## bare W(110), one impact of a neutral 25 eV Ne atom, incident along the normal, on a line that passes 0.87 Å from W at the top and 0.84 Å from W 2.1 Å below the top, slab at 0 K, depths below the host's highest atom, negative above it
r²SCAN molecular dynamics results
remark: one trajectory, not a mean
kinetic energy of the projectile (at 0.8 fs): 25.01 eV
kinetic energy of the projectile (at 5 fs): 24.94 eV
kinetic energy of the projectile (at 9.3 fs): 24.63 eV
kinetic energy of the projectile (at 13.5 fs): 22.82 eV
kinetic energy of the projectile (at 18.3 fs): 11.03 eV
kinetic energy of the projectile (at 20.5 fs): 6.28 eV

## bare Si(100), with buckled dimers (p(2×2)), one impact of a neutral 25 eV Br atom, incident along the normal, on a line that passes 1.79 Å from Si at the top and 0.84 Å from Si 1.4 Å below the top, slab at 0 K, depths below the host's highest atom, negative above it
r²SCAN molecular dynamics results
remark: one trajectory, not a mean
kinetic energy of the projectile (at 41.1 fs): 20.39 eV
kinetic energy of the projectile (at 50.6 fs): 14.57 eV
kinetic energy of the projectile (at 166.2 fs): 0.23 eV
kinetic energy of the projectile (at 361.2 fs): 1.22 eV
kinetic energy of the projectile (at 511.2 fs): 1.47 eV
kinetic energy of the projectile (at 694.2 fs): 0.95 eV

## HfO$_2$($\bar{1}$11) (monoclinic, fluorinated, 18.3 F/nm²), one impact of a neutral 50 eV Ar atom, incidence angle 0° from the normal, closest approach of the incident line 1.88 Å to F 1.8 Å up and 1.18 Å to F 1.2 Å up from the top, substrate temperature 0 K, depths taken below the uppermost host atom, with negative values above it
r²SCAN molecular dynamics results
remark: one trajectory, not a mean
kinetic energy of the projectile (at 30.8 fs): 11.75 eV
kinetic energy of the projectile (at 151.4 fs): 0.40 eV
kinetic energy of the projectile (at 271.1 fs): 2.30 eV
kinetic energy of the projectile (at 325.1 fs): 2.47 eV
kinetic energy of the projectile (at 397.1 fs): 2.45 eV

## reconstructed, unterminated β-Si$_3$N$_4$(0001) slab, one impact of a neutral 5 eV Cl atom, normal impact, 0.1 Å off the highest Si site, straight-line path 0.10 Å from an Si 0.6 Å beneath the top and 1.66 Å from an N at the top, slab temperature 0 K, depth zero at the host's top atom, positive beneath and negative above it
r²SCAN molecular dynamics results
remark: one trajectory, not a mean
kinetic energy of the projectile (at 119 fs): 0.23 eV
kinetic energy of the projectile (at 161.2 fs): 0.10 eV
kinetic energy of the projectile (at 203.3 fs): 0.26 eV
kinetic energy of the projectile (at 245.4 fs): 0.08 eV